Within HSE06, a (110)-oriented tetragonal MgNb₂Ir₃ surface (P4/mmm) (6.2 Å thick film) is found to have a density of electronic states g(E) within roughly 0.2 eV on either side of the Fermi level of 0.507 states/eV per atom.
Sb on the P site in hexagonal HfZrAsP (P6₃mc) (1 out of 8) was studied in rev-vdW-DF2, where its density of electronic states g(E) within roughly 0.4 eV on either side of the Fermi level equals 0.304 states/eV per atom.
monoclinic V₂Se₃ (C2/m) was studied in r²SCAN+D3(BJ), where its formation energy per atom equals -0.8 eV per atom.
Cl on the C site (site 2 of 3) in orthorhombic Nb₈C₃N₅ (Amm2) (1 out of 6) was studied in PBEsol, where its density of electronic states g(E) within roughly 0.4 eV on either side of the Fermi level equals 0.338 states/eV per atom.
Y on the Np site in B1 NpTe (1 out of 16) was studied in PBEsol, where its a-axis length equals 6.098 Å, its avg. dopant–NN distance (6 neighbors) equals 3.049 Å and its ΔV/V (per-atom volumes) equals -0.049 %.
tetragonal Ba₅SrLa₂In₈ (I4/mmm) was studied in r2SCAN, where its volume equals 36 Å³ per atom.
monoclinic In₄TeSe₂S (Pm) was studied in rev-vdW-DF2, where its formation energy per atom equals -0.5 eV per atom.
Nb on the Sc site in hexagonal ScPtGa (P-6m2) (1 out of 12) was studied in HSE06 (remark: doubtful: the cells may differ in a second way, such as a distortion that only some of them made, so their differences needn't come from the stated change), where its density of electronic states g(E) within roughly 0.4 eV on either side of the Fermi level equals 0.381 states/eV per atom.